Computed values

| Compound | Theory | Remark | Ru-C bond length in the transition state (breaking bond) [Å] | ν‡ (magnitude of the imaginary frequency, fixed slab) [cm^-1] | q_Bader(ads) at the TS [e] | ZPE correction to the forward barrier [eV] |
|---|---|---|---|---|---|---|
| the reaction Ru(CH2CHCHCH2)(CO)* → Ru(CH2CHCHCH2)* + CO* on Ru(0001) | rev-vdW-DF2 | - | 2.58 | 72 | -0.18 | 0.07 |
| the reaction Ru(CH3)Cl3* → RuCl3* + CH3* on Al-terminated RuAl(100) | rev-vdW-DF2 | further bonds break past the saddle | 2.82 | 47 | -3.00 | -0.05 |
| the reaction RuCl(CO)* → RuCl* + CO* on Ru/Si-terminated CsCl-type RuSi(110) | rev-vdW-DF2 | - | 2.41 | 107 | -1.15 | -0.03 |